DFT results

PBEsol on HSE06 geometries run on wurtzite AlN (P63mc), Sc on Al's site next to interstitial H, charge 0, spin 1/2, about Cs symmetry, nucleus: Al with 4 N at 1.88 to 1.90 Å, 3.95 Å from the atom with the most spin, mean of 2 alike (remark: this charge is never the stable one; the isotropic part lacks core polarization) finished: isotropic hyperfine parameter a for ²⁷Al = 27.0 MHz, ²⁷Al anisotropic hyperfine constant b (A∥ = a + 2b) = 2.78 MHz
hybrid DFT (HSE06) run on alpha-Al2O3, carbon–lanthanum defect pair (C_Al–La_Al), charge 0, spin 1/2, about C1 symmetry, nucleus: Al with 6 O at 1.76 to 2.05 Å, 2.44 Å from the atom with the most spin (remark: the isotropic part lacks core polarization) finished: isotropic hyperfine parameter a for ²⁷Al = 13.5 MHz, ²⁷Al anisotropic hyperfine constant b (A∥ = a + 2b) = 1.18 MHz